ωB97M-V/SMD//B3LYP-D4 gives the third transition state in the aqueous cleavage of the Si-N bond of Si(NH2)2F-NHSiH3 (a cluster model of silicon nitride) by water (helped by ethylenediamine) (3 further explicit waters, etchant at 1 mol/L, associative path; at this point: H transfer) a Si–N(leaving group) Wiberg bond index of 0.50, an IAO-derived charge of the silicon center of 1.78 e and an intrinsic atomic orbital (IAO) charge of the departing nitrogen of -1.06 e.
ωB97M-V/SMD//B3LYP-D4 predicts that the fourth transition state in the aqueous cleavage of the Si-N bond of Si(NH2)2F-NH2 (a cluster model of silicon nitride) by OH⁻ (3 further explicit waters, etchant at 1 mol/L, associative path; at this point: Si-N breaks) has a Si–N(leaving group) Wiberg bond index of 0.20, an IAO-derived charge of the silicon center of 1.80 e and an intrinsic atomic orbital (IAO) charge of the departing nitrogen of -0.81 e.
ωB97M-V/SMD//B3LYP-D4 predicts that the fourth transition state in the aqueous cleavage of the Si-N bond of Si(NH2)2F-NH2 (a cluster model of silicon nitride) by HF with H3O⁺ (3 further explicit waters, etchant at 1 mol/L, its parts already together, associative path; at this point: Si-N breaks) has a Si–N(leaving group) Wiberg bond index of 0.08, an IAO-derived charge of the silicon center of 1.95 e and an intrinsic atomic orbital (IAO) charge of the departing nitrogen of -0.86 e.
ωB97M-V/SMD//B3LYP-D4 gives aqueous SiCl(OH)2-NHSiH3 (before any attack on the bond shown by the dash) a Si–N(leaving group) Wiberg bond index of 0.81, an IAO-derived charge of the silicon center of 1.75 e, an intrinsic atomic orbital (IAO) charge of the departing nitrogen of -1.21 e, an E<sub>HOMO</sub> of -10.104 eV and a LUMO energy (may be a diffuse state) of 0.615 eV.
ωB97M-V/SMD//B3LYP-D4 gives the second intermediate for Si-N bond breaking in wet etching of silicon nitride by aqueous HF<sub>2</sub>⁻ (cluster model Si(OH)<sub>3</sub>-NHSiF<sub>3</sub>) (3 further explicit waters, etchant at 1 mol/L, associative path; at this point: adduct) a Si–N(leaving group) Wiberg bond index of 0.67, an IAO-derived charge of the silicon center of 1.88 e, an intrinsic atomic orbital (IAO) charge of the departing nitrogen of -1.22 e and a Si-F WBO (newly formed bond) of 0.42.
ωB97M-V/SMD//B3LYP-D4 gives the first intermediate in the aqueous cleavage of the Si-N bond of Si(NH2)2(OH)-NHSiH3 (a cluster model of silicon nitride) by water (3 further explicit waters, in pure water, associative path; at this point: adduct) a Si–N(leaving group) Wiberg bond index of 0.72, an IAO-derived charge of the silicon center of 1.73 e and an intrinsic atomic orbital (IAO) charge of the departing nitrogen of -1.19 e.
ωB97M-V/SMD//B3LYP-D4 gives the third transition state in the aqueous cleavage of the Si-N bond of Si(OSiH3)2(NH2)-NHSiH3 (a cluster model of silicon oxynitride) by HF with H3O⁺ (3 further explicit waters, etchant at 1 mol/L, its parts already together, associative path; at this point: Si-O forms) a Si–N(leaving group) Wiberg bond index of 0.49, an IAO-derived charge of the silicon center of 1.89 e, an intrinsic atomic orbital (IAO) charge of the departing nitrogen of -0.94 e and a forming-bond Si–O Wiberg index of 0.07.
ωB97M-V/SMD//B3LYP-D4 predicts that the first intermediate in the aqueous cleavage of the Si-N bond of Si(NHSiH3)2(OH)-NHSiH3 (a cluster model of silicon nitride) by OH⁻ with N(CH3)4⁺ (3 further explicit waters, etchant at 1 mol/L, its parts already together, associative path; at this point: adduct) has a Si–N(leaving group) Wiberg bond index of 0.71, an IAO-derived charge of the silicon center of 1.72 e and an intrinsic atomic orbital (IAO) charge of the departing nitrogen of -1.17 e.
ωB97M-V/SMD//B3LYP-D4 gives the transition state in the aqueous cleavage of the Si-N bond of Si(OH)3-N(SiH3)2 (a cluster model of silicon nitride) by water (helped by F⁻) (3 further explicit waters, etchant at 1 mol/L, direct path with no adduct; at this point: Si-O forms, Si-N breaks and H transfer) a Si–N(leaving group) Wiberg bond index of 0.29, an IAO-derived charge of the silicon center of 1.82 e, an intrinsic atomic orbital (IAO) charge of the departing nitrogen of -1.11 e and a forming-bond Si–O Wiberg index of 0.49.
ωB97M-V/SMD//B3LYP-D4 predicts that the first transition state in the aqueous cleavage of the Si-N bond of Si(NH2)2F-NHSiH3 (a cluster model of silicon nitride) by acid hydrolysis with H3O⁺ (3 further explicit waters, etchant at 1 mol/L, associative path; at this point: Si-O forms) has a Si–N(leaving group) Wiberg bond index of 0.85, an IAO-derived charge of the silicon center of 1.90 e, an intrinsic atomic orbital (IAO) charge of the departing nitrogen of -1.20 e and a forming-bond Si–O Wiberg index of 0.06.
ωB97M-V/SMD//B3LYP-D4 gives intermediate 1 for Si-N cleavage of SiF<sub>3</sub>-NHSiH<sub>3</sub> (Si3N4 cluster model) by HF in aqueous solution (3 further explicit waters, etchant at 1 mol/L, associative path; at this point: adduct) a Si–N(leaving group) Wiberg bond index of 0.74, an IAO-derived charge of the silicon center of 2.00 e and an intrinsic atomic orbital (IAO) charge of the departing nitrogen of -1.19 e.
ωB97M-V/SMD//B3LYP-D4 predicts that the second transition state for cleavage of the Si-N bond in the silicon nitride cluster model Si(NHSiH<sub>3</sub>)F<sub>2</sub>-NHSiH<sub>3</sub> by aqueous HF<sub>2</sub>⁻ (3 further explicit waters, etchant at 1 mol/L, associative path; at this point: 2 H transfers) has a Si–N(leaving group) Wiberg bond index of 0.79, an IAO-derived charge of the silicon center of 1.92 e and an intrinsic atomic orbital (IAO) charge of the departing nitrogen of -1.19 e.
ωB97M-V/SMD//B3LYP-D4 predicts that TS1 of aqueous Si-N scission by OH⁻ (silicon nitride modeled as the cluster Si(NH<sub>2</sub>)<sub>3</sub>-NHSi(NH<sub>2</sub>)<sub>3</sub>) (3 further explicit waters, etchant at 1 mol/L, associative path; at this point: Si-O forms) has a Si–N(leaving group) Wiberg bond index of 0.74, an IAO-derived charge of the silicon center of 1.71 e, an intrinsic atomic orbital (IAO) charge of the departing nitrogen of -1.20 e and a forming-bond Si–O Wiberg index of 0.18.
ωB97M-V/SMD//B3LYP-D4 predicts that the second intermediate in the aqueous cleavage of the Si-N bond of Si(NHSiH3)(NH2)2-NHSiH3 (a cluster model of silicon nitride) by HF with H3O⁺ (3 further explicit waters, etchant at 1 mol/L, its parts already together, associative path; at this point: adduct) has a Si–N(leaving group) Wiberg bond index of 0.67, an IAO-derived charge of the silicon center of 1.75 e and an intrinsic atomic orbital (IAO) charge of the departing nitrogen of -1.18 e.
ωB97M-V/SMD//B3LYP-D4 predicts that the first transition state in the aqueous cleavage of the Si-N bond of Si(NHSiH3)(NH2)2-NHSiH3 (a cluster model of silicon nitride) by acid hydrolysis with H3O⁺ (3 further explicit waters, etchant at 1 mol/L, associative path; at this point: Si-O forms) has a Si–N(leaving group) Wiberg bond index of 0.82, an IAO-derived charge of the silicon center of 1.74 e, an intrinsic atomic orbital (IAO) charge of the departing nitrogen of -1.17 e and a forming-bond Si–O Wiberg index of 0.17.
ωB97M-V/SMD//B3LYP-D4 predicts that the first transition state in the aqueous cleavage of the Si-N bond of Si(NHSiH3)2(OH)-NHSiH3 (a cluster model of silicon nitride) by water (helped by F⁻) (3 further explicit waters, etchant at 1 mol/L, associative path; at this point: Si-O forms and H transfer) has a Si–N(leaving group) Wiberg bond index of 0.73, an IAO-derived charge of the silicon center of 1.74 e, an intrinsic atomic orbital (IAO) charge of the departing nitrogen of -1.16 e and a forming-bond Si–O Wiberg index of 0.21.
ωB97M-V/SMD//B3LYP-D4 gives the sixth intermediate in the aqueous cleavage of the Si-N bond of Si(NH2)3-NH2 (a cluster model of silicon nitride) by HF with H3O⁺ (3 further explicit waters, etchant at 1 mol/L, its parts already together, associative path; at this point: adduct) a Si–N(leaving group) Wiberg bond index of 0.46, an IAO-derived charge of the silicon center of 1.79 e and an intrinsic atomic orbital (IAO) charge of the departing nitrogen of -0.75 e.
ωB97M-V/SMD//B3LYP-D4 predicts that the third intermediate in the aqueous cleavage of the Si-N bond of Si(NH2)3-NHSiF3 (a cluster model of silicon nitride) by acid hydrolysis with H3O⁺ (3 further explicit waters, etchant at 1 mol/L, associative path; at this point: adduct) has a Si–N(leaving group) Wiberg bond index of 0.62, an IAO-derived charge of the silicon center of 1.73 e and an intrinsic atomic orbital (IAO) charge of the departing nitrogen of -1.21 e.
ωB97M-V/SMD//B3LYP-D4 predicts that the intermediate in the aqueous cleavage of the Si-N bond of Si(NH2)-NH at a corner of the cage Si4(NH)6, whose other corners bear H (a cluster model of silicon nitride) by acid hydrolysis with H3O⁺ (3 further explicit waters, etchant at 1 mol/L, associative path; at this point: adduct) has a Si–N(leaving group) Wiberg bond index of 0.42, an IAO-derived charge of the silicon center of 1.70 e, an intrinsic atomic orbital (IAO) charge of the departing nitrogen of -0.95 e and a Si-O WBO (newly formed bond) of 0.38.
ωB97M-V/SMD//B3LYP-D4 predicts that the third transition state in the aqueous cleavage of the Si-N bond of Si(NHSiH3)2(NH2)-NHSiH3 (a cluster model of silicon nitride) by water (helped by H3PO4) (3 further explicit waters, etchant at 1 mol/L, associative path; at this point: Si-N breaks) has a Si–N(leaving group) Wiberg bond index of 0.17, an IAO-derived charge of the silicon center of 1.78 e and an intrinsic atomic orbital (IAO) charge of the departing nitrogen of -0.98 e.
ωB97M-V/SMD//B3LYP-D4 predicts that the second transition state in the aqueous cleavage of the Si-N bond of Si(OH)3-NHSiH3 (a cluster model of silicon nitride) by NH2O⁻ (3 further explicit waters, etchant at 1 mol/L, associative path; at this point: H transfer) has a Si–N(leaving group) Wiberg bond index of 0.48, an IAO-derived charge of the silicon center of 1.83 e and an intrinsic atomic orbital (IAO) charge of the departing nitrogen of -1.05 e.
ωB97M-V/SMD//B3LYP-D4 predicts that the first transition state in the aqueous cleavage of the Si-N bond of Si(NH2)3-NH2 (a cluster model of silicon nitride) by acid hydrolysis with H3O⁺ (3 further explicit waters, etchant at 1 mol/L, associative path; at this point: Si-O forms) has a Si–N(leaving group) Wiberg bond index of 0.49, an IAO-derived charge of the silicon center of 1.76 e, an intrinsic atomic orbital (IAO) charge of the departing nitrogen of -0.77 e and a forming-bond Si–O Wiberg index of 0.17.
ωB97M-V/SMD//B3LYP-D4 predicts that intermediate 1 for Si-N cleavage of Si(NH<sub>2</sub>)<sub>3</sub>-N(SiH<sub>3</sub>)<sub>2</sub> (Si3N4 cluster model) by H<sub>3</sub>PO<sub>4</sub> in aqueous solution (3 further explicit waters, etchant at 1 mol/L, associative path; at this point: adduct) has a Si–N(leaving group) Wiberg bond index of 0.67, an IAO-derived charge of the silicon center of 1.71 e, an intrinsic atomic orbital (IAO) charge of the departing nitrogen of -1.34 e and a Si-O WBO (newly formed bond) of 0.49.
ωB97M-V/SMD//B3LYP-D4 predicts that the second transition state in the aqueous cleavage of the Si-N bond of Si(OPO(OH)2)(OH)2-NHSiH3 (a cluster model of nitride in phosphoric acid) by acid hydrolysis with H3O⁺ (3 further explicit waters, etchant at 1 mol/L, associative path; at this point: H transfer) has a Si–N(leaving group) Wiberg bond index of 0.43, an IAO-derived charge of the silicon center of 1.87 e and an intrinsic atomic orbital (IAO) charge of the departing nitrogen of -0.93 e.